compound & space group & case & method & remark & result \\
\hline
H–Si(111) (one H on each surface Si) & - & ordered monolayer of the alkyne C12H5F17 (Si-H* + R-C≡CH → Si-CH=CHR*, R = 1H,1H,2H,2H-perfluorodecyl), coverage 2.61 molecules nm⁻², 1 per surface cell & rev-vdW-DF2 & not checked against measurements & monolayer formation energy per molecule from the uncoated substrate and the vapor (negative values favorable) -2.62 eV; reaction energy per unit area relative to the uncoated surface and gas-phase molecules (negative = favorable) -6.8 eV/nm² \\
vanadium on Mo's site in free-standing monolayer 2H-MoTe2 & - & - & r2SCAN+rVV10 & such values missed their lab check & (+1/0) donor level above the valence band -0.19 eV; (+1/0) donor level below the conduction band 1.36 eV; vacuum-aligned ε(+1/0) -5.26 eV; (0/−1) acceptor level above the valence band 0.43 eV; (0/−1) acceptor level below the conduction band 0.75 eV; vacuum-aligned ε(0/-1) -4.65 eV \\
isolated neutral Li–F atom pair & - & lowest state found, referenced to the free atoms & scalar-relativistic CCSD(T) & not checked against measurements & energy relative to the separated atoms at R = 0.05 Å 5698.5 eV; energy relative to the separated atoms at R = 0.07 Å 3667.3 eV; energy relative to the separated atoms at R = 0.2 Å 690.8 eV; energy relative to the separated atoms at R = 0.25 Å 433.2 eV; energy relative to the separated atoms at R = 0.3 Å 285.1 eV; energy relative to the separated atoms at R = 0.35 Å 196.1 eV \\
Sr in place of Hf paired with a vacancy of O at the 180° domain wall on (100) in polar orthorhombic (Pca21) HfO2 & - & with the tetragonal pattern reversed and the polar layers in register, charge 0, defect at (0, 0, 0) and (0.25, -0.25, 0.25) of the non-polar parent's cell, 3-fold O site, one defect per 51 Å² of wall & r2SCAN+rVV10 & - & shortest bond length of Sr at its most favourable position at the domain wall 2.24 Å; Bader partial charge of the strontium atom at its most favorable site at the domain wall 1.58 e; shortest bond length of Sr in the energetically favoured domain 2.22 Å; Sr Bader charge in the more stable domain 1.57 e \\
a-HfO₂ (6.7 OH/nm²) & - & reaction [C2F3O2]* + HfCl4 → Cl* + [C2F3O2]HfCl3* at a full inhibitor layer of CF3COOH (bound by CF3COOH + OH* → C2O2F3* + H2O; 4.2 per nm²), less one molecule per cell,, supercell area of 1.19 nm² & r2SCAN+rVV10 & an unconfirmed saddle; one patch of a glass that a learned potential made & QTAIM charge of the reacting O atom at the transition state -1.31 e; QTAIM charge of the reacting Cl atom at the transition state -0.72 e \\
platinum vacancy in free-standing single-layer 1T-PtS₂ & - & - & r2SCAN+rVV10 + SOC & such values missed their lab check & (0/−1) acceptor level above the valence band 1.71 eV; (0/−1) acceptor level below the conduction band 0.30 eV; vacuum-aligned ε(0/-1) -4.89 eV \\
isolated neutral Ni–Rb atom pair & - & lowest electronic state found, head-on collision, vs. center-of-mass energy & scalar-relativistic Hartree-Fock & not checked against measurements & turning-point distance for a collision energy of 3 eV 2.264 Å; turning-point distance for a collision energy of 10 eV 1.656 Å; turning-point distance for a collision energy of 30 eV 1.308 Å; turning-point distance for a collision energy of 100 eV 1.021 Å; turning-point distance for a collision energy of 300 eV 0.803 Å; turning-point distance for a collision energy of 1000 eV 0.588 Å \\
rhombohedral LN & R3c & LiNbO₃-type, (11-20)[1-100] shear, other stress components relaxed & RPBE & - & Cauchy shear stress at 1.4% shear strain 0.65 GPa; Cauchy shear stress at 3.5% shear strain 1.62 GPa; Cauchy shear stress at 7% shear strain 3.20 GPa; Cauchy shear stress at 10.5% shear strain 4.25 GPa; Cauchy shear stress at 12.2% shear strain 4.53 GPa; Cauchy shear stress at 14% shear strain 4.56 GPa \\